Calculated properties

formula & symmetry & functional & largest atomic moment [μB] & lead of parallel spins over the best other order [meV per magnetic atom] \\
\hline
FeRuGe3 & P-4c2 & DFT-r2SCAN & 0.90 & -7.6 \\